Calculated properties

crystal  symmetry  case  theory  remark  ionization potential [eV]
Cs4NF (0 1 0)  C2/m  4.5 Å thick layer  WC  doubtful: the pseudopotential, basis or grid may have caused an error  0.39